According to vdW-DF2, TiF4 on clean Co(0001) (non-dissociative adsorption, θ = 1.19 nm⁻²) (remark: the same calculation in r2SCAN+rVV10 missed its lab check) has an E_ads (negative for stable adsorption) of -0.12 eV.
At the DD-PBE0 on HSE06 geometries level, Cu on Zn's site in wurtzite ZnO (P63mc) (charge +1, spin 1, about C1 symmetry, nucleus: O with 1 Cu at 1.91 Å and 3 Zn at 1.99 to 2.02 Å, 1.91 Å from the atom with the most spin) (remark: the sign means little, as η is near 1) shows a ¹⁷O quadrupolar coupling constant C_Q of -1.19 MHz.
According to r²SCAN-D4//PBE0-D3(BJ), the gas-phase reaction HN(CH3)2 → CH3NHCH2 + H (remark: not checked against measurements) has a molar enthalpy of reaction at 298 K of 364.4 kJ/mol.
According to transition-state theory on optB88-vdW//r²SCAN+rVV10, the reaction Hf(NEtMe)4 → Hf(NEtMe)3* + NEtMe* (Hf(NEtMe)4 = tetrakis(ethylmethylamido)hafnium) at a full inhibitor layer of bis(dimethylamino)dimethylsilane (bound by SiMe2(NMe2)2 → SiC6H17N2* + ½ H2; 1.9 per nm²), less one molecule per cell, on bare Ru(0001) (1.57 nm² cell, gas at 10 Pa) (remark: not checked against measurements; an unconfirmed saddle; the product can fall back, so it assumes a further step that takes 1 s; with estimated vibrations) has a log10 of the net rate per site in s⁻¹ at 150 °C, ignoring competing reactions of -13.3, a log10 of the net rate per site in s⁻¹ at 250 °C, ignoring competing reactions of -13.7 and a log10 of the net rate per site in s⁻¹ at 350 °C, ignoring competing reactions of -14.8.
At the r²SCAN-D4//ωB97X-D3(BJ) level, the Si(OCH3)3(CH2CH2CH3)···Si(O)(OSiH3)3 reactant complex on the gas-phase pathway to Si(OCH3)3(CHCH2CH3) + Si(OH)(OSiH3)3 (doublet; second reactant: a molecular model of a non-bridging oxygen, which is an Si-O radical; surface modeled: silica) (remark: not checked against measurements) shows an enthalpy relative to the separated reactants at 298 K of -51.0 kJ/mol.
According to hybrid DFT (HSE06), Hf0.75Zr0.25O2 (polar orthorhombic Pca2₁) doped with Ba on 3.12% of the cation sublattice and charge-balanced by vacancies on 1.56% of O sites (0 GPa, Hf23Zr8BaO63 quasirandom supercell, single configuration, single domain, 1-axis on the long axis, 3-axis on the polarization vector as defined from cubic fluorite) (remark: not checked against measurements) has an elastic modulus C11 of 350 GPa, an elastic modulus C22 of 380 GPa, an elastic modulus C33 of 383 GPa, an elastic modulus C23 of 121 GPa, an elastic modulus C13 of 99 GPa and an elastic modulus C12 of 129 GPa.
At the hybrid DFT (HSE06) level, Mg on Zn's site next to Zn on Ga's site in InGaZnO4 (P2/m) (Ga and Zn ordered in rows, charge 0, spin 1/2, about C1 symmetry) shows a total net spin on gallium atoms of -0.01 electrons, a total net spin on indium atoms of 0.00 electrons, a total net spin on magnesium atoms of -0.01 electrons, a total net spin on oxygen atoms of 1.01 electrons and a total net spin on zinc atoms of 0.01 electrons.
According to CCSD(T)//ωB97X-D3(BJ), the gas-phase dissociative electron attachment e⁻ + CFCl → CCl + F⁻ (remark: not checked against measurements) has an E_th (thermochemical, 0 K) of 1.56 eV.